With DFT (PBEsol), we obtain for C1 Ge4 Si5 in Imm2 an average volume per atom of 18.5 Å^3/atom.

Calculations on Ba1 Hf1 O6 Sn1 Zr1 in Fmm2 with MACE-MPA-0+D3(BJ) (machine-learned potential) yield an average volume per atom of 14.8 Å^3/atom.

With SevenNet-l3i5 (machine-learned potential), we obtain for Se5 Te3 in Pm-3m an average volume per atom of 26.2 Å^3/atom.

With DFT (PBEsol), we obtain for ordered InSb0.25As0.75 in P-43m an average volume per atom of 29.6 Å^3/atom.

With DFT (PBEsol), we obtain for Al1 Ga1 In2 O6 in Pm an average volume per atom of 11.4 Å^3/atom.

Calculations on CsRb in Pm-3m with DFT (PBE) yield an average volume per atom of 102.6 Å^3/atom.

Calculations on ordered Cd0.5Hg0.5Te in P3m1 with PET-MAD-S 1.6 (machine-learned potential) yield an average volume per atom of 35.4 Å^3/atom.

With r2SCAN meta-GGA, we obtain for Al2 In1 N6 Sc2 Y1 in P1 an average volume per atom of 13.5 Å^3/atom.

Calculations on F6 Ti1 Tl2 in P-3m1 with DFT (PBEsol) yield an average volume per atom of 15.9 Å^3/atom.

With PET-OMat-S+D3(BJ) (machine-learned potential), we obtain for ordered HfSe1.5S0.5 in Cm an average volume per atom of 23.7 Å^3/atom.

Calculations on ordered SnS1.5Se0.5 in Cm with SevenNet-l3i5+D3(BJ) (machine-learned potential) yield an average volume per atom of 23.6 Å^3/atom.

Calculations on wurtzite-derived ZnSiN2 with MACE-MPA-0+D3(BJ) (machine-learned potential) yield an average volume per atom of 10.4 Å^3/atom.